1. KRbSn$_2$O$_3$ [R-3m, rhombohedral], neutral potassium vacancy defect, 28 atoms per supercell, pure elements as reference: LDA (remark: doubtful: it includes the strain energy of another functional's geometry) ΔE$_f$ 2.94 eV
2. Cu$_3$Ni [Pm-3m, cubic]: EAM (force field) volume 11.8 A^3/atom
3. InGaAlSb$_3$ [P3m1, trigonal], neutral aluminum vacancy defect, 24 atoms per supercell, pure elements as reference: r²SCAN+D4 (remark: doubtful: it includes the strain energy of another functional's geometry) ΔE$_f$ 2.49 eV
4. In$_2$PSb [R3m, rhombohedral]: PBEsol cell length a 4.379 angstrom, lattice parameter c 21.58 angstrom
5. Tl$_2$PbSnTe$_4$ [C2/m, monoclinic], (100) slab, slab thickness = 7.4 Å: LDA (remark: doubtful: it includes the strain energy of another functional's geometry) surface energy 0.44 J/m²
6. LiZnPS4 [I-4], (100) surface, 5.7 Å film: HSE06@PBE IP 7.08 eV
7. MgZn$_3$O$_4$ [P3m1, trigonal], (11-20) slab, slab thickness = 8.1 Å: rigid-ion Morse (force field) surface energy 1.27 J/m²
8. WMoN$_2$ [P3m1, trigonal], neutral molybdenum vacancy defect (site 1 of 2), 32 atoms per supercell, pure elements as reference: PET-MAD-S 1.6 (machine-learned potential) ΔE$_f$ -0.25 eV
9. NiAs-type SnCu [P6$_3$/mmc, hexagonal], (10-10) slab, slab thickness = 10.7 Å: PBEsol calculated bandgap 0.00 eV
10. ScAgP$_2$S$_6$ [P-31c, trigonal], 2D sheet, 2 monolayers: rev-vdW-DF2 IP 6.38 eV
11. Bi2O2BrCl [Imma], Pb substituting for Bi (site 2 of 2), 1 in 8: r²SCAN+rVV10 total magnetic moment per cell 1 μB, maximum spin magnetic moment on a single atom 0.184 μB
12. Bi$_2$Sb$_2$Se$_3$Te$_2$S [Cm, monoclinic]: PBE+D3(BJ) heat of formation -0.27 eV per atom